Calculated properties

When the (11-20) surface of Sc2InAlN4 [P3m1] (6.9 Å film) is calculated with GGA-PBE, the ⟨dNN⟩ is 1.981 angstrom, the distance between the top and bottom atomic planes of the slab is 5.494 angstrom and the minimum atomic pair distance r_min is 1.811 angstrom. When the (110) surface of Heusler Ni2MnSn (6.4 Å film) is calculated with GGA-PBE, the ⟨dNN⟩ is 2.552 angstrom, the distance between the top and bottom atomic planes of the slab is 4.695 angstrom and the minimum atomic pair distance r_min is 2.490 angstrom.